GaSc4YN6 (P2/m), neutral N vacancy (site 3 of 4), 24 atoms/cell
functional: r2SCAN
mean outward shift of the defect site's first shell of neighbours: 0.073 Å
largest shift of a host atom: 0.084 Å

coesite (SiO2) (C2/c), Li substituting for Si (site 1 of 2), 1 in 8
functional: WC
net spin moment of the cell: 3 μB
largest spin moment on one atom: 0.621 μB

Cu3NiMg2 (R-3m), neutral Mg vacancy, 24 atoms/cell
functional: rMS-RPBEl
density of states within about 0.4 eV of the Fermi level: 0.426 states/eV per atom

Fe3Co4Pt (I4/mmm), neutral Fe-on-Co antisite, 32-atom cell, from the pure elements
functional: MACE-MPA-0 (machine-learned potential)
formation energy: 0.0 eV

SnAu2Ba2As (P-6m2)
functional: r2SCAN
lattice constant a: 4.641 Å
lattice constant c: 9.623 Å
density: 7.976 g/cm³
mean distance to the nearest neighbour: 2.954 Å
shortest distance between two atoms: 2.679 Å

Cu2Pd3V, slab cut parallel to the (101) plane, t_film ≈ 13 Å, surface ∥ parent {301}_tet, Zn replacing the outermost Cu
functional: HSE06
work function: 4.2 eV

Ga4YLa3 (P4/mmm), neutral C interstitial, vs. pure elements, 32 atoms/cell
functional: PET-OMat-S (machine-learned potential)
formation energy: 0.3 eV

VHfSe3Te (Cm)
functional: HISS
computed band gap: 0.0 eV